Calculated properties

When LaNdAl2O6 [R32] (temperature: 300, grain: 20) is calculated with Boltzmann equation in the hybrid HSE06, the average lattice thermal conductivity at 300 K from the Boltzmann transport equation (HSE06) is 6.51 W m-1 K-1, the κL along the lowest-κ direction at 300 K (HSE06, BTE) is 5.72 W m-1 K-1, the HSE06 Boltzmann-transport lattice thermal conductivity anisotropy (highest/lowest direction) at 300 K is 1.41, the mode-averaged relative phonon linewidth ⟨Γ/ω⟩ (HSE06 + BTE, 300 K) is 2.40 %, the fractional contribution of the wave-like channel to κph at T = 300 K (BTE, HSE06 force constants) is 11.00 % and the isotropically averaged κph for 20 nm grains at 300 K at the HSE06 level is 4.7 W m-1 K-1.

When ordered Mg0.25Zn0.75O [P63mc, hexagonal] (temperature: 300) is calculated with Boltzmann equation in the hybrid HSE06, the average lattice thermal conductivity at 300 K from the Boltzmann transport equation (HSE06) is 33.70 W m-1 K-1, the κL along the lowest-κ direction at 300 K (HSE06, BTE) is 32.37 W m-1 K-1, the HSE06 Boltzmann-transport lattice thermal conductivity anisotropy (highest/lowest direction) at 300 K is 1.12, the mode-averaged relative phonon linewidth ⟨Γ/ω⟩ (HSE06 + BTE, 300 K) is 1.00 % and the fractional contribution of the wave-like channel to κph at T = 300 K (BTE, HSE06 force constants) is 1.74 %.

When Cs3CuSn4 [Pmmn, orthorhombic] (temperature: 300) is calculated with Boltzmann equation in the hybrid HSE06, the average lattice thermal conductivity at 300 K from the Boltzmann transport equation (HSE06) is 0.37 W m-1 K-1, the κL along the lowest-κ direction at 300 K (HSE06, BTE) is 0.22 W m-1 K-1, the HSE06 Boltzmann-transport lattice thermal conductivity anisotropy (highest/lowest direction) at 300 K is 2.77, the mode-averaged relative phonon linewidth ⟨Γ/ω⟩ (HSE06 + BTE, 300 K) is 5.80 % and the fractional contribution of the wave-like channel to κph at T = 300 K (BTE, HSE06 force constants) is 15.42 %.

When zinc blende AlN (temperature: 300, grain: 20) is calculated with Boltzmann equation in the hybrid HSE06, the average lattice thermal conductivity at 300 K from the Boltzmann transport equation (HSE06) is 313.58 W m-1 K-1, the κL along the lowest-κ direction at 300 K (HSE06, BTE) is 313.58 W m-1 K-1, the HSE06 Boltzmann-transport lattice thermal conductivity anisotropy (highest/lowest direction) at 300 K is 1.00, the mode-averaged relative phonon linewidth ⟨Γ/ω⟩ (HSE06 + BTE, 300 K) is 0.18 %, the fractional contribution of the wave-like channel to κph at T = 300 K (BTE, HSE06 force constants) is 0.57 % and the isotropically averaged κph for 20 nm grains at 300 K at the HSE06 level is 39.9 W m-1 K-1. Measurements on AlN (P63mc) find a thermal conductivity of 2.5 W/(cm K) (single crystal, 300 K, grown by sublimation).